DFT-r2SCAN gives CeAl2Ge2 [P-3m1] a density of states at the Fermi energy of 0.44 per eV per atom.

DFT-r2SCAN gives SnPd5Ti6 [Immm, No. 71] a density of states at the Fermi energy of 0.85 per eV per atom.

DFT-r2SCAN gives HfMgSc2 [R-3m, No. 166] a density of states at the Fermi energy of 0.72 per eV per atom.

r²SCAN+rVV10 gives Y3SbAs2 [P-3m1, No. 164] a density of states at the Fermi energy of 0.11 per eV per atom.

DFT-r2SCAN predicts that Co2Mn [Cmcm, No. 63] has a density of states at the Fermi energy of 0.44 per eV per atom.

DFT-r2SCAN gives V3MnFe [C2/m] a density of states at the Fermi energy of 0.82 per eV per atom.

DFT-r2SCAN gives SnNi5As [P4/mmm, No. 123] a density of states at the Fermi energy of 0.70 per eV per atom.

DFT-r2SCAN predicts that IrScCaO6 [P-31c, No. 163] has a density of states at the Fermi energy of 0.45 per eV per atom.

DFT-r2SCAN gives ZnRhTi [P-3m1, No. 164] a density of states at the Fermi energy of 0.46 per eV per atom.

DFT-r2SCAN gives Al2Co [I4/mmm, No. 139] a density of states at the Fermi energy of 0.20 per eV per atom.

DFT-r2SCAN predicts that Ni14La3Ca [R3m, No. 160] has a density of states at the Fermi energy of 0.71 per eV per atom.

DFT-r2SCAN gives Al2Au5Pd5 [C2/m, No. 12] a density of states at the Fermi energy of 0.33 per eV per atom.